DFT results

We ran r2SCAN meta-GGA on Ca7Al3N2 [Cmmm, no. 65] and found that its CIELAB lightness is 67, its colour parameter a* is -3, its CIELAB b* (+ yellow, − blue) is -6 and its CIE 1976 a,b chroma is 6.
When La5Cu2Au3Al15 [I4mm, no. 107] is calculated with r2SCAN meta-GGA, the rigidity modulus is 55.3 GPa, the Young's modulus (Y) is 137 GPa, the negative ratio of transverse to axial strain is 0.24, the mass density is 5.93 g/cm³, the incompressibility K is 89.1 GPa and the Ranganathan–Ostoja-Starzewski anisotropy index is 0.24.
We ran r2SCAN meta-GGA on MgAu12In3 [P4/mmm, no. 123] and found that its heat of formation is -0.18 eV atom⁻¹.
When C6H3Br3O2 [P212121] is calculated with r2SCAN+rVV10, the E above hull is 230 meV atom⁻¹, the cohesive energy per atom is 4.74 eV atom⁻¹ and the mass density is 2.92 g/cm³.
We ran r2SCAN meta-GGA on VRuAu [P4/nmm, no. 129] and found that its net spin moment is 0.00 μB per atom.
We ran r2SCAN meta-GGA on Y6RhZn5 [Cmmm, no. 65] and found that its V/N is 22.1 Å³ per atom.
When ScRhPdCu [Pmmm, no. 47] is calculated with r2SCAN meta-GGA, the EFG tensor eigenvalue V_zz for Pd is -8.62 ×10²¹ V/m², the asymmetry parameter η of the Pd EFG tensor is 0.43, the Pd NQCC (absolute value) is 137 MHz, the Pd NQR frequency ν_NQR (highest line) is 39.9 MHz, the EFG tensor eigenvalue V_zz for Cu is -2.96 ×10²¹ V/m² and the asymmetry parameter η of the Cu EFG tensor is 0.44.
When SrCuAgAs2 [P4/nmm, no. 129] is calculated with r2SCAN meta-GGA (remark: elastically unstable), the mass density is 6.62 g/cm³.
When Zr2Co2Pt [P4/mbm] is calculated with r2SCAN meta-GGA, the Drude plasma frequency is 3.70 eV, the Fermi-surface rms average of v_F is 3.59 ×10⁵ m/s, the λ × ρ_0 is 13.7 ×10⁻¹⁶ Ω m², the smallest principal plasma frequency is 3.58 eV, the largest principal value of ω_p is 3.94 eV and the ρλ product along the best axis is 12.2 ×10⁻¹⁶ Ω m².
We ran r2SCAN+rVV10 on Ag8GeTe6 [P1, no. 1] and found that its average Bader charge of Ag is 0.17 e, its average Bader charge of Ge is 0.47 e and its average Bader charge of Te is -0.30 e.
We ran r2SCAN meta-GGA on Y4Ag3Zn [P4/mmm, no. 123] (remark: metallic, and in good metals electrons carry most of the heat) and found that its Pugh's ratio B/G is 2.17, its speed of sound (longitudinal) is 4.16 km s⁻¹, its S-wave velocity V_S is 2.22 km s⁻¹, its average sound speed v_avg is 2.49 km s⁻¹, its Debye temperature θ_D is 258 K and its minimum lattice thermal conductivity is 0.58 W/m-K.
When Cs2Bi2NpS6 [C2/m, no. 12] is calculated with r2SCAN+rVV10, the calculated band gap E_g is 1.37 eV.
When (C10H10N2)(C4O4) [P-1] is calculated with r2SCAN+rVV10, the number of electrons in occupied 2p states per C atom is 2.6, the DOS-weighted average of E − E_VBM over occupied C 2p states is -5.09 eV, the number of electrons in occupied 1s states per H atom is 0.6, the DOS-weighted average of E − E_VBM over occupied H 1s states is -6.46 eV, the number of electrons in occupied 2p states per O atom is 4.7 and the DOS-weighted average of E − E_VBM over occupied O 2p states is -2.72 eV.
We ran r2SCAN meta-GGA on Ca2Rh5Sn4 [Fmmm, no. 69] and found that its bare intraband plasma frequency ħω_p is 3.46 eV, its smallest eigenvalue of the unscreened plasma frequency tensor is 1.74 eV, its lowest-energy plasmon is 14.15 eV, its −Re(ε)/Im(ε) at a wavelength of 633 nm is 0.23, its α_s (opaque sample) is 44 % and its T_lum (film thickness 10 nm) is 36 %.
We ran r2SCAN+rVV10 on C10H14Cd2Cl4CuN4O8 [P-1, no. 2] and found that its magnetic polarization J is 0.023 T.
We ran r2SCAN meta-GGA on Zr4Ga2Al9Si [Pmmm, no. 47] and found that its real part of the relative permittivity at 633 nm is 8.0 and its imaginary relative permittivity (2nk) at 633 nm is 32.